Calculated properties

| Formula | Space group | System | Method | Remark | Result |
|---|---|---|---|---|---|
| gaseous NbCl4(NHtBu) | - | name: (tert-butylamido)tetrachloroniobium | binary-encounter-Bethe (BEB) theory on G0W0 levels//ωB97X-D3(BJ) | not checked against measurements | total electron-impact ionization cross section at 12 eV 0.743 Å²; total electron-impact ionization cross section at 15 eV 4.50 Å²; total electron-impact ionization cross section at 20 eV 12.2 Å²; total electron-impact ionization cross section at 30 eV 22.6 Å²; total electron-impact ionization cross section at 50 eV 30.7 Å²; total electron-impact ionization cross section at 70 eV 32.2 Å² |
| adsorbate-free TiN(100) | - | reaction CoCp2 → Co(C5H5)* + C5H5* (dissociative adsorption), slab model with a 1.16 nm² lateral cell | rev-vdW-DF2//r²SCAN+rVV10 | r2SCAN+rVV10 missed its lab check on barriers; its electronic state is in doubt | forward reaction barrier from the adsorbed state 0.86 eV; E_TS − E(separated reactants) 0.07 eV; reverse barrier 1.90 eV; overall kinetic barrier (largest cumulative energy climb between any state and a later one) 0.86 eV |
| bond-breaking step MoI₄* → MoI₃* + I* on hydrogen-precovered molybdenum (110), 10.7 H nm⁻² | - | slab area 1.12 × 10⁻¹⁴ cm² per cell | r²SCAN+rVV10//rev-vdW-DF2 | the same calculation in rev-vdW-DF2 missed its lab check on clean surfaces' barriers; it may split as it lands; the barrier may be too high, as the path starts above the reactants' lowest state | activation barrier relative to the adsorbed reactant 0.85 eV |
| low-density amorphous structure of InGaZnO₄ at 4.75 grams per cubic centimetre | - | Zn atom (bonded to 4 O; 3.20 Å from the defect) at two interstitial H from a split H2 (charge 0; as one H on metal and a hydroxyl; the metals nearest to either H are Zn at 1.9 Å, In at 1.9 Å, Ga at 2.4 Å, In at 2.5 Å and Zn at 3.2 Å) | LAK on r²SCAN geometries | such values missed their lab check; a learned potential made the glass | ⁶⁷Zn C_Q 34.7 MHz |
| vanadium | Im3̄m | cleavage fracture on (100) planes, cut across the 1.49 Å interlayer gap | r²SCAN | r2SCAN probably overstates the clean faces' magnetism | traction at a rigid opening displacement of 1.05 Å 25.2 GPa; traction at a rigid opening displacement of 1.4 Å 21.5 GPa; traction at a rigid opening displacement of 1.9 Å 13.4 GPa; traction at a rigid opening displacement of 2.6 Å 6.54 GPa; traction at a rigid opening displacement of 3.6 Å 2.01 GPa |
| antipolar orthorhombic (Pbca) ZrO2 with La on 12.5% of the cation sites and compensating vacancies on 3.12% of the O sites | - | clamped to the polar phase's (001) plane at 0% biaxial strain, in its own lowest orientation, one quasi-random Zr28La4O62 cell | GGA-PBEsol | not checked against measurements | shortest axis of the pseudocubic unit cell 5.127 Å; intermediate pseudocubic lattice parameter 5.168 Å; longest cell edge in the pseudocubic setting 5.257 Å |
| In₂O₃ (amorphous) | - | O atom (bonded to 3 In at 2.05 to 2.15 Å) (the lower in coupling of 2 such), no defects, quench #7 | HSE06 on r²SCAN geometries | such values missed their lab check; a learned potential made the glass | ¹⁷O QCC (C_Q) 5.29 MHz |
| monoclinic hafnia | - | complex formed by a niobium-on-hafnium substitution and a zirconium-on-hafnium substitution, charge -1, spin 1, about C1 symmetry, nucleus: O with 1 Zr at 1.99 Å, 1 Hf at 2.07 Å and 1 Nb at 2.12 Å, 2.12 Å from the atom with the most spin | HSE | - | ¹⁷O A-tensor eigenvalue of smallest magnitude 0.62 MHz; ¹⁷O principal hyperfine coupling constant (middle by magnitude) 3.45 MHz; ¹⁷O principal hyperfine coupling constant (largest in magnitude) 6.09 MHz; core spin-polarisation contribution to A_iso(¹⁷O) 0.98 MHz |